Computed values

compound & symmetry & functional & remark & net spin moment [μB/atom] \\
\hline
Mg₄HfN₄ & C2/c & r2SCAN meta-GGA & - & 0.00 \\
Zr₄C₃ & R3̄m & r2SCAN meta-GGA & - & 0.00 \\
Ba₃BiAs & Pnma & r2SCAN+rVV10 & - & 0.00 \\
Lu2Zn2O5 & Pnma & r2SCAN meta-GGA & - & 0.00 \\
Cu₅InO₄ & P1̄ & r2SCAN meta-GGA & the magnetic order is undecided & 0.01 \\
AlTaWO₇ & P2₁ & r2SCAN+rVV10 & - & 0.00 \\
Cu3VO5 & P2/m & r2SCAN+U & the magnetic order is undecided & 0.11 \\
ZrMo2O5 & C2 & r2SCAN meta-GGA & - & 0.01 \\